{"formula": "W2SeTe3", "case": "sheet, +0.75% uniaxial strain in its plane, at right angles to a shortest lattice vector", "xc": "PET-OMat-S (machine-learned potential)", "energy relative to the unstrained cell [meV/atom]": 0.500, "uniaxial stress, positive in tension [N/m]": 0.601}
{"formula": "Sc2InN3", "sg": "Immm", "xc": "SevenNet-l3i5 (machine-learned potential)", "volume [Å³ per atom]": 12}
{"formula": "CsCl-type MnHg", "sg": "Pm-3m", "xc": "PBEsol", "remark": "not the ground state", "density of states within about 0.2 eV of the Fermi level [states/eV per atom]": 0.918, "mean Fermi velocity [10⁵ m/s]": 3.753, "spin polarisation near the Fermi level [%]": -62.82, "elastic constant C12 [GPa]": 91.31, "elastic constant C44 [GPa]": 58.70, "largest spin moment on one atom [μB]": 3.658, "experimental value": "ordered moment = 3.7 μB (powder, for Mn, neutron diffraction)"}
{"formula": "Fe4Co3Ni", "sg": "Pmm2", "case": "-1% equibiaxial strain in (010)", "xc": "PBEsol", "longest distance from Ni to its first shell of neighbours [Å]": 2.548, "strain normal to the (010) plane [%]": 0.589}
{"formula": "PdCoO2 delafossite", "case": "+1% equibiaxial strain in (0001)", "xc": "LDA", "volume [Å³ per atom]": 10}
{"formula": "W3ReS8", "sg": "Pmm2", "xc": "r2SCAN+D3(BJ)", "density of states within about 0.4 eV of the Fermi level [states/eV per atom]": 0.211}
{"formula": "rock-salt LaSb", "sg": "Fm-3m", "case": "+1.5% biaxial strain in the (001) plane, other dimensions held", "xc": "revPBE+D3(BJ)-ATM", "remark": "doubtful", "density of states within about 0.2 eV of the Fermi level [states/eV per atom]": 0.135}
{"formula": "PbSnTe2", "sg": "Pmm2", "xc": "CHGNet 0.3.0 (machine-learned potential)", "volume [Å³ per atom]": 35}